r2SCAN meta-GGA gives a (100)-oriented surface of melilite-type ZnBa2Ge2OS6 (S termination above Ba) a shift of the outer S atoms toward the vacuum, relative to the slab midplane of -0.30 Å.
r²SCAN+rVV10 gives a (110)-oriented surface of HgTe (mercury telluride) (F-43m, No. 216) (HgTe termination above HgTe) a shift of the outer Te atoms toward the vacuum, relative to the slab midplane of 0.24 Å and a shift of the outer Hg atoms toward the vacuum, relative to the slab midplane of -0.62 Å.
r2SCAN meta-GGA gives the (100) surface of CaPtIn2 (Cmcm) (ending in CaPtIn2 over CaPtIn2) a shift of the outer Ca atoms toward the vacuum, relative to the slab midplane of -0.12 Å, a shift of the outer Pt atoms toward the vacuum, relative to the slab midplane of -0.17 Å and a shift of the outer In atoms toward the vacuum, relative to the slab midplane of 0.07 Å.
r2SCAN meta-GGA gives a (001)-oriented surface of Mn2Y2Si2C (C2/m, No. 12) (Si termination above Y) a shift of the outer Si atoms toward the vacuum, relative to the slab midplane of -0.01 Å.
r2SCAN meta-GGA predicts that a (001)-oriented surface of CuLaGe2 (Cmcm, No. 63) (CuLaGe2 termination above CuLaGe2) has a shift of the outer La atoms toward the vacuum, relative to the slab midplane of -0.11 Å, a shift of the outer Cu atoms toward the vacuum, relative to the slab midplane of -0.14 Å and a shift of the outer Ge atoms toward the vacuum, relative to the slab midplane of 0.00 Å.
r2SCAN meta-GGA gives the (011) surface of Dy2Ni2Al (Immm) (ending in Dy over Ni) a shift of the outer Dy atoms toward the vacuum, relative to the slab midplane of 0.05 Å.
r2SCAN meta-GGA gives a (001)-oriented surface of Sn2Y (Cmcm, No. 63) (Sn2Y termination above Sn2Y) a shift of the outer Y atoms toward the vacuum, relative to the slab midplane of 0.05 Å.
r²SCAN+rVV10 predicts that a (10-10)-oriented surface of wurtzite copper iodide (CuI termination above CuI) has a shift of the outer Cu atoms toward the vacuum, relative to the slab midplane of -0.86 Å and a shift of the outer I atoms toward the vacuum, relative to the slab midplane of 0.14 Å.